Simulation summary

Crystal, Case, Method, Remark, Smallest bond length d(Zr–O) [Å], Maximum bond distance r_max(Zr–O) [Å], Bond length between surface Zr and adsorbate Cl [Å]
hydroxyl-covered monoclinic ZrO2(001) with a bridging OH density of 7.5 × 10¹⁴ cm⁻², "surface Zr atom (bonded to 6 O, and to Cl of the adsorbate; 1.1 Å below the adsorbate-free surface's top heavy atom) beside reacted SiMe3Cl (split into C3H9Si (on O) and Cl (on Zr)), areal coverage of 0.93 per square nanometer", r2SCAN+rVV10, other products may be lower, 2.01, 2.29, 2.58